First-principles data

an isolated W adatom on Cu(111) with 25% Ir in the top layer was studied in PBEsol (remark: not checked against measurements; the adatom is metastable, as it's lower once it enters or rearranges the surface; it may sink or react before it hops; the added element's arrangement is assumed), where its Ea for hopping along the fast-diffusion direction equals 0.391 eV and its adatom–surface atom exchange barrier, Eex equals 0.808 eV.

Within PBEsol, an individual C atom on the (111) surface of Rh (remark: the same calculation in r2SCAN+rVV10 missed its lab check on barriers) is found to have an Ea for hopping along the fast-diffusion direction of 0.738 eV.

Within PBEsol, a single Ta adatom on 3% biaxially tensile-strained Mo(110) (remark: not checked against measurements) is found to have an Ea for hopping along the fast-diffusion direction of 0.583 eV.

Within RPBE, an isolated W atom adsorbed on Pt(111) covered by two pseudomorphic Ru overlayers (remark: not checked against measurements; the added element's arrangement is assumed) is found to have an Ea for hopping along the fast-diffusion direction of 0.586 eV.

a single Ir adatom on Ag(111) under 3% of biaxial compression was studied in RPBE (remark: not checked against measurements; functionals disagree on its spin), where its Ea for hopping along the fast-diffusion direction equals 0.096 eV.

Within RPBE, a single B adatom on W(110) (remark: the same calculation in r2SCAN+rVV10 missed its lab check on barriers) is found to have an Ea for hopping along the fast-diffusion direction of 1.122 eV.

Within RPBE, a single Ni adatom on Ta(110) under 3% of biaxial tension (remark: not checked against measurements) is found to have an Ea for hopping along the fast-diffusion direction of 0.492 eV.

an isolated Y atom on Ru(0001) precovered with 1 ML of fcc-site H was studied in RPBE (remark: the same calculation in r2SCAN+rVV10 missed its lab check on barriers; the adatom is metastable, as it's lower once it enters or rearranges the surface), where its Ea for hopping along the fast-diffusion direction equals 0.577 eV.

Within r2SCAN+rVV10, an individual Ir atom on the (100) surface of Au (remark: this method missed its lab check on barriers; the adatom is metastable, as it's lower once it enters or rearranges the surface; functionals disagree on its spin) is found to have an Ea for hopping along the fast-diffusion direction of 1.422 eV and an adatom–surface atom exchange barrier, Eex of 0.145 eV.

a single Co adatom on monolayer MoSe2 was studied in PBEsol (remark: the same calculation in r2SCAN+rVV10 missed its lab check on barriers; assumes that the spin changes freely along the path), where its Ea for hopping along the fast-diffusion direction equals 1.425 eV.

a single Mn adatom on monolayer MoS2 under 1.5% of biaxial tension was studied in PBEsol (remark: the same calculation in r2SCAN+rVV10 missed its lab check on barriers; functionals disagree on its spin), where its Ea for hopping along the fast-diffusion direction equals 0.708 eV.